(101) face of α-cristobalite (SiO2) bearing 4.9 single silanols (≡Si–OH) per square nanometre, reaction O-H* + Si(OMe)4 + H2O → O-Si(OMe)3* + MeOH + H2O (first ligand exchange), 1.63 nm² cell; HSE06-D3(BJ)//r²SCAN+rVV10 with a ωB97M-V cluster correction (remark: not checked against measurements); coadsorption energy of both molecules in the pre-reaction state, negative when bound: -1.86 eV; overall reaction energy ΔE (isolated reactants → isolated products): -0.81 eV; reaction energy ΔE_r before product desorption, referenced to the separated reactants: -1.85 eV; combined desorption energy of both gaseous products: 1.04 eV